First-principles data

(NO)(PF6) (P1) was studied in HSE06+D3, where its calculated VBM–CBM gap equals 4.69 eV.
Within HSE06, GaMgAgSe3 (Cm) is found to have a calculated VBM–CBM gap of 1.30 eV.
Al2Mg3N4 (C2/c) was studied in HSE06, where its calculated VBM–CBM gap equals 4.13 eV.
Within HSE06, Si2ON2 (Aea2) is found to have a calculated VBM–CBM gap of 6.57 eV.
AlGaNiO4 (Imma) was studied in r²SCAN+U+rVV10, where its calculated VBM–CBM gap equals 2.72 eV.
Ga7BN8 (Cm) was studied in TASK, where its calculated VBM–CBM gap equals 3.13 eV.
NaLaSnTe3 (Imm2) was studied in HSE06, where its calculated VBM–CBM gap equals 1.55 eV.
Within r²SCAN+rVV10, AlAgSe2 (P212121) is found to have a calculated VBM–CBM gap of 2.02 eV. As measured, AlAgSe2 (chalcopyrite, I-42d) has a band gap of 2.55 eV.
Within r2SCAN, YAg3OCl4 (P4/nmm) is found to have a calculated VBM–CBM gap of 1.55 eV.
In2AgSbTe2 (I-4m2) was studied in r²SCAN+rVV10, where its calculated VBM–CBM gap equals 0.12 eV.
AlOsLiH6 (R3) was studied in HSE06, where its calculated VBM–CBM gap equals 4.19 eV.
Within HSE06, ThZnN2 (Pnma) is found to have a calculated VBM–CBM gap of 1.81 eV.
Within r2SCAN, Si13As9 (P2/m) is found to have a calculated VBM–CBM gap of 0.71 eV.
Sr2OBr2 (Ibam) was studied in r2SCAN, where its calculated VBM–CBM gap equals 3.99 eV.
Sn2SrSb2 (R-3m) was studied in r2SCAN, where its calculated VBM–CBM gap equals 0.00 eV.
Within HSE06, Bi7Te10I (P3m1) (remark: without spin-orbit coupling) is found to have a calculated VBM–CBM gap of 0.88 eV.
AlGe2Si2As (P3m1) was studied in HSEsol, where its calculated VBM–CBM gap equals 0.89 eV.
Mg3Sb2 (P-3m1) was studied in HSE06, where its calculated VBM–CBM gap equals 0.62 eV. In the lab, Mg3Sb2 (P-3m1) shows a band gap of 0.82 eV (α, 298 K).
Within HSE06, Au2ZnGeS4 (P-4) is found to have a calculated VBM–CBM gap of 3.40 eV.
Within HSE06, HgGe2Si20P6H6 (R-3) is found to have a calculated VBM–CBM gap of 2.15 eV.
Be30CuBSe32 (Pmm2) was studied in HSE06, where its calculated VBM–CBM gap equals 3.00 eV.
ZrNbB4 (P6/mmm) was studied in r2SCAN, where its calculated VBM–CBM gap equals 0.00 eV.
Within HSE06, SnBaGe (P21/c) is found to have a calculated VBM–CBM gap of 0.52 eV.
Within r²SCAN+U, FeCoAg2O4 (R-3m) is found to have a calculated VBM–CBM gap of 1.67 eV.